Simulation summary

Q: What does the study of a defect in HSE06 (with r²SCAN+rVV10's lattice and size correction) give for F on S's site in MgInAlS4 (Pnma)?
A: The fluorine donor binding energy below the conduction band edge with the HSE06 hybrid functional is 0.65 eV, the acceptor transition level of the defect above the valence band maximum (HSE06) is 2.56 eV and the deepest defect level from the nearest band edge (HSE06) is 0.65 eV.